Computed values

Compound & Symmetry & Case & Functional & Remark & Result \\
\hline
aqueous [SnCl3(H2O)3]⁺ ion & - & geometry: octahedral, multiplicity: 1 & B3LYP-D4/C-PCM with 12 explicit outer waters & - & average tin–chlorine bond length 2.425 Å; mean tin–oxygen distance for inner-sphere water ligands 2.131 Å; hydrogen-bond number NHB (donor: solute, acceptor: outer waters) 6; number of H-bonds accepted from outer-shell waters 1 \\
the gas-phase dissociative ionization e⁻ + SiCl2(NMe2) → SiCl(NMe2)⁺ + Cl + 2 e⁻ & - & - & CCSD(T)//ωB97X-D3(BJ) & not checked against measurements & Eth (thermochemical, 0 K) 11.20 eV \\
formation of the O⁺ fragment ion from gaseous TiO(OH)⁺ by neutral loss of Ti(OH) & - & - & ωB97M-V//ωB97X-D3(BJ) & not checked against measurements; a ground state's spin is unsure & ΔE of dissociation at 0 K 13.38 eV \\
the second transition state in the aqueous cleavage of the In-O bond of In(OH)F(H2O)-OIn(OH)2(H2O) (a cluster model of In2O3) by HCl & - & 3 further explicit waters, etchant at 1 mol/L, its parts already together, a path on which the metal first binds the new group; at this point: In-O breaks & ωB97M-V/SMD//B3LYP-D4 & - & Wiberg bond index of the In–O bond to the leaving group 0.08; central In atomic charge (IAO) 1.50 e; IAO charge q(O) of the leaving atom -0.92 e \\
Ge & Fd-3m & Bi on Ge's site at the intrinsic stacking fault on (111), charge 0, with its carrier, as in a heavily doped crystal, relative to its site in the bulk & HSE06 on r2SCAN geometries (VASP) & not checked against measurements; the cell has little or no gap & E_seg (hexagonal stacking, 0.4 Å from the fault midplane) -0.106 eV; E_seg (hexagonal stacking, 2.9 Å from the fault midplane) -0.058 eV \\
Mo(110), with half a layer of O in threefold hollows (2×1) & - & surface Mo atom (bonded to 2 O and 10 Mo, and to N of the adsorbate; 1.0 Å below the adsorbate-free surface's top heavy atom) beside reacted HfCp(NMe2)3 (split into C9H17HfN2 (on Mo and O) and C2H6N (on Mo)), coverage 0.89 per nm² & PBEsol ΔSCF on r2SCAN+rVV10 geometries & its lab check passed, but had no case like this; other products may be lower & Mo 3d5/2 core-level binding energy (CLBE, Fermi-level reference, aligned to one measured peak) 228.36 eV; Mo 3d5/2 binding energy shift relative to the substrate peak 0.47 eV \\
amorphous SiO2 with 4.1 OH per nm² & - & reaction O-H* + Ru(PhEt)(Et-chd) → O-Ru(PhEt)(Et-chd·H)* (Ru(PhEt)(Et-chd) = (1-ethyl-1,4-cyclohexadiene)(ethylbenzene)ruthenium), 1.45 nm² cell & ωB97M-V//r2SCAN+rVV10 & r2SCAN+rVV10 missed its lab check on barriers; a higher saddle may lie on the way; a lower path may exist; an approximate top, which may be no true saddle; one patch of a glass that a learned potential made; the adsorbed and transition states count from slightly different forms of the surface; the slab has a lower form & activation energy Ea referenced to the adsorbed state 0.44 eV \\
a single Pd adatom on Cu(111) & - & unreacted with the surface & RPBE & the same calculation in r2SCAN+rVV10 missed its lab check & binding energy relative to the free atom (positive = bound) 2.52 eV \\
tetragonal barium titanium oxide & P4mm, tetragonal & F interstitial defect & DD-RSH-CAM & the perfect host is probably unstable at 0 K & nearest-neighbour distance dNN of F (neighbour: Ti), charge +1 2.03 Å; nearest-neighbour distance dNN of F (neighbour: Ti), charge -1 1.90 Å \\
zinc-blende aluminium phosphide & - & Si replacing P, -1 charge state, excluding phonon scattering by free carriers & HSE06 (partly with r2SCAN force constants) + T-matrix and Boltzmann transport & the same calculation in r2SCAN missed its lab check on dopants that give free carriers; the defect's scattering is probably a little low; the change in the bonds probably reaches beyond the atoms calculated & lattice thermal conductivity at room temperature for a defect concentration of 1 × 10¹⁷ cm⁻³ 105 W/m·K; kL (300 K, defect conc. 1e18 cm⁻³) 105 W/m·K; phonon thermal conductivity at room temperature and a defect density of 1 × 10¹⁹ cm⁻³ 103 W/m·K; κph (T = 300 K, N_def = 1 × 10²⁰ cm⁻³) 90.4 W/m·K; kL (300 K, defect conc. 1e21 cm⁻³) 56.3 W/m·K \\
monoclinic HfO2 & P21/c & interstitial Ir, net spin 1 μB at charge 0 and 0 μB at charge -1, in a metastable form at charge 0 & HISS & one charge is never the lowest (negative U); such barriers missed their lab check, and real ones can be far lower & ΔEb for electron capture, q = 0 (classical, from potential energy curves along the configuration coordinate) 0.30 eV; Marcus barrier for conduction-band electron capture by the 0 charge state 0.33 eV \\
amorphous In-Ga-Zn oxide (In:Ga:Zn = 4:2:3) & - & O atom (bonded to 3 In and 1 Zn; 3.36 Å from the defect) at interstitial H (charge +1; as a hydroxyl; nearest metals In at 2.6 Å, In at 2.6 Å, In at 2.7 Å, Ga at 2.8 Å and In at 3.0 Å) & r2SCAN & not checked against measurements; a learned potential made the glass; without the cell's charged background, about 0.2 eV higher per unit of positive charge; with the core hole its sign may differ & O 1s binding energy shift in the initial-state approximation, relative to the O mean in the pristine film -0.19 eV; initial-state O 1s core-level binding energy shift relative to the same atom in the defect-free structure 0.08 eV \\